Simulation summary

We ran DD-r2SCAN on a F atom occupying an O lattice site complexed with an Al atom occupying a Hf lattice site in monoclinic HfO₂ in P2₁/c, no. 14 (in its lowest form at each charge) (remark: not checked against measurements) and found that its Ω_rel at q = 0 is -2.7 Å3, its strain derivative of the formation energy in charge state 0 under tensile biaxial strain in the (001) plane is 143 meV/% and its dE_f/dε (uniaxial stress ∥ [100], tensile ε > 0, q = 0) is 15 meV/%. When the transition state of nitrogen in-diffusion at the (111) surface of iridium (the most weakly bound atom of an adsorbed layer of 10.3 N atoms/nm² (6 per cell), with the others left on the surface, between its most stable site up to 2.15 Å deep and that 2.15 to 4.3 Å deep) is calculated with rev-vdW-DF2, the Δr_max of the host atoms (due to all N in the cell) is 1.08 Å and the substrate distortion energy E_dist per cell from all nitrogen atoms combined is 5.52 eV. When a Ga atom (bonded to 4 O at 1.80 to 1.88 Å) (the lower in coupling of 2 such) in InGaZnO₄ (amorphous, low density, 4.75 g/cm³) (defect-free, quenched sample 4) is calculated with r2SCAN (remark: such values missed their lab check; a learned potential made the glass), the C_Q(⁷¹Ga) is -18.1 MHz and the ηQ is 0.63. When the aqueous reaction HF + [SiH2(BH3)(SiH2OH)]⁻ → SiH2F(OH) + [SiH3(BH3)]⁻ (undissociated molecules at 1 mol/L in pure water, no explicit solvent) is calculated with ωB97M-V/SMD//B3LYP-D4 (remark: ωB97M-V favors borates' fluorination far too much, to judge by measurements; the continuum hydrates HF too weakly; continuum solvation is poor at so high a charge), the Gibbs free energy change for the reaction at 25 °C is -147.7 kJ/mol and the electronic reaction energy ΔE is -141.1 kJ/mol. When F_i in a supercell of m-ZrO₂(010) between TiN(001) electrode slabs (1.9 Å from the electrode's outer plane at interface 1, 9.2×10¹³ per cm²) is calculated with r2SCAN (remark: one site in one model; the defect moves or rebonds away from this site; only its sign was checked against measurements), the change in n-type Schottky barrier height, ΔSBH_n (positive with rising EWF) is 0.07 eV. When an As atom occupying an Al lattice site in InAl₇N₈ in Cm, no. 8 (an ordered alloy, on the 2a site with 4 N neighbours at a mean 1.91 Å) is calculated with r2SCAN with HSE06 band edges (remark: such peaks were too low in GaN), the Eem (radiative h⁺ capture, initial charge 0) is 1.54 eV. When a zirconium–oxygen divacancy in baddeleyite (ZrO₂) (charge -3, spin 1/2, on the O site with 3 Zr at a mean 2.09 Å, about C1 symmetry, nucleus: Zr with 6 O at 2.05 to 2.27 Å, 3.43 Å from the atom with the most spin) is calculated with HSE06 (remark: not checked against measurements), the quadrupole interaction constant eQV_zz/h for zirconium-91 is -49.6 MHz and the quadrupolar asymmetry parameter ηQ is 0.66. We ran RPBE//r2SCAN+rVV10 on the reaction HCl(g) → Cl(surface) + 1/2 H2(g) on clean GaAs(110) surface after uptake of 3.0 Cl atoms/nm² (1.35 nm² cell) (remark: r2SCAN+rVV10 missed its lab check on metals; a rebuilt layer, which a real surface needn't reach) and found that its mean reaction energy between zero coverage and this coverage is -0.55 eV. We ran ωB97M-V//ωB97X-D3(BJ) on the gas-phase dissociation HfCl4(C2H4)⁺ (in loosely held pieces) → HfCl3(C2H4) + Cl⁺ (remark: not checked against measurements; DFT may falsely share the charge between the ion's pieces) and found that its 0 K dissociation energy is 7.38 eV. We ran scalar-relativistic r2SCAN on an isolated neutral Na–Sb atom pair (lowest electronic state found, spin-unrestricted) and found that its spin-squared expectation value ⟨S²⟩ at 0.2 Å is 2.01, its spin-squared expectation value ⟨S²⟩ at 0.25 Å is 2.01, its spin-squared expectation value ⟨S²⟩ at 0.3 Å is 2.00, its spin-squared expectation value ⟨S²⟩ at 0.35 Å is 0.00, its spin-squared expectation value ⟨S²⟩ at 0.4 Å is 0.00 and its spin-squared expectation value ⟨S²⟩ at 0.45 Å is 0.00. When Ni migration by the vacancy mechanism in TaSi2 in P6222 (on Ta's site, paired with a vacancy of Ta) is calculated with optB86b-vdW on r2SCAN geometries (remark: not checked against measurements), the impurity–vacancy binding energy (positive if attractive) is 0.08 eV. We ran B2GP-PLYP-D3(BJ)//ωB97X-D3(BJ) on the gas-phase dissociative ionization e⁻ + LuMe → Lu + CH3⁺ + 2 e⁻ (remark: not checked against measurements; an atom's spin-orbit lowering may be too small) and found that its Eth (thermochemical, 0 K) is 12.99 eV. We ran PBEsol on r2SCAN+rVV10 geometries on a periodic (101) heterostructure of rutile-structured TiO₂ and SiO₂ (1 and 1 cation planes in turn, stress-free, space group P21, the ideal rutile cell's axes) (remark: not checked against measurements) and found that its mean Born dynamical charge of oxygen in the a direction is -2.47 e, its average O Born charge Z* parallel to b is -2.48 e and its ⟨Z*cc⟩ of O is -2.81 e. We ran RPBE//rev-vdW-DF2 on the step Al(CH₃CH(CH₂)CH₃)(CH₂CHCH₂)* → Al(CH₂CHCH₂)* + CH₃CH(CH₂)CH₃* on the Al/Ni-terminated NiAl(110) surface and found that its Ea from the adsorbed reactant is 0.83 eV. When Ir_Ta substitutional defect in amorphous Ta₃₆Si₁₄N₅₀ (mean over sites) is calculated with PBEsol on r2SCAN geometries (remark: not checked against measurements; a learned potential made the glass; some hops differ from the host atom's; only 1 site gave a value; sites were chosen for an easy hop of the host's atom), the dopant–vacancy pair binding energy, adjacent Ta vacancy, positive if attractive is -0.04 eV. We ran ωB97M-V/C-PCM//B3LYP-D4 with no outer waters on the aqueous equilibrium [Zn(H2O)6]²⁺ + C5H7O2⁻ ⇌ [Zn(C5H7O2)(H2O)4]⁺ + 2 H2O (ligand, in any protonation state: acetylacetonate) (remark: the same calculation in ωB97M-V/SMD missed its lab check) and found that its log10 of the association constant at 25 °C is 18.5.